First-principles data

When mode I cleavage on (111) in BN (boron nitride) (space group F-43m) (complementary B- and N-terminated surfaces, initial interplanar distance 1.56 Å at the cleavage plane) is calculated with r2SCAN, the normal traction Tn at rigid opening δ = 0.15 Å is 63.7 GPa, the normal traction Tn at rigid opening δ = 0.3 Å is 91.0 GPa, the normal traction Tn at rigid opening δ = 0.45 Å is 99.7 GPa, the normal traction Tn at rigid opening δ = 0.5 Å is 100.2 GPa, the normal traction Tn at rigid opening δ = 0.6 Å is 98.8 GPa and the normal traction Tn at rigid opening δ = 0.8 Å is 90.5 GPa.